Computed values

We ran DFT-PBE on MnCdTe2 in P-3m1, trigonal and found that its minimum optical phonon frequency ω_min at the Γ point (imaginary modes negative) is 59.73 cm^-1. When the FeMn (110) surface in P4/mmm, tetragonal (3.4-Å-thick slab) is calculated with DFT-PBEsol (remark: doubtful), the mean distance to the closest neighbouring atom is 2.232 Å, the film thickness measured between the outermost atomic centers is 1.496 Å and the smallest interatomic separation is 2.214 Å. When the (100) surface of InGaAl2N4 in I-4 (11.5 Å film) is calculated with HSE06@PBE, the electron affinity is 4.2 eV. We ran AM05 on a neutral Mg-on-Ge antisite in TiMg2GeO6 in R3, rhombohedral (periodic cell with 40 atoms) and found that its calculated maximum gap around the Fermi energy is 3.126 eV and its calculated E_LUMO − E_HOMO is 0.023 eV. We ran PBE+D3(BJ) on a freestanding sheet of ordered MoSe1.25S0.75 in Cm, monoclinic (1 ML) and found that its calculated bandgap is 1.6 eV. We ran DFT-PBEsol on Cu at the Zn position in ZnMg2O3 in P-3m1, trigonal (1 out of 4) and found that its ΔE_sub is 2.2 eV. We ran rSCAN on a neutral Ge-on-Sn antisite in SnGeO4 in Pnc2 (24-atom cell) and found that its calculated maximum gap around the Fermi energy is 1.701 eV and its calculated E_LUMO − E_HOMO is 1.701 eV. When the Na2KSbS4 (001) surface in I-42m, tetragonal (3.9-Å-thick slab) is calculated with DFT-PBEsol, the γ_surf is 0.2 J/m2. When a freestanding sheet of ordered Sn0.5Ge0.5S in P2_1/m, monoclinic (number of layers: 2) is calculated with DFT (LDA), the electron affinity is 4.2 eV. We ran AM05 on Sc2LaS3 in Immm, orthorhombic and found that its DOS near E_F (about ±0.4 eV) is 0.555 states/eV per atom. We ran DFT-PBEsol on Mg7CaO2F12 in Pm, monoclinic and found that its mean Mg–neighbor distance (7 nearest neighbors) is 2.138 Å and its mean Ca–neighbor distance (7 nearest neighbors) is 2.295 Å. When a neutral vacancy on the Sn sublattice in SnSi2O6 in C2, monoclinic (periodic cell with 36 atoms) is calculated with SCAN, the total spin moment m_s of the cell is 4 μB and the highest spin moment of any atom is 0.731 μB. When Si at the Al position in B2 AlRu (1 out of 16) is calculated with SevenNet-l3i5 (machine-learned potential), the ΔE_sub is -0.4 eV. Measurements on AlSb (zincblende, F-43m) find an electron affinity of 3.65 eV. We ran DFT-PBEsol on the wurtzite AlSb (10-10) surface in P6_3mc, hexagonal (11.3-Å-thick slab) and found that its electron affinity is 3.9 eV. We ran DFT (r2SCAN) on Sn4GeC3 in P-43m and found that its bulk modulus K is 103 GPa. When a neutral Si-on-Ta antisite in TaSiC2 in R3m, rhombohedral (pure-element reservoirs, 28-atom supercell) is calculated with DFT-PBE, the formation energy is 0.2 eV.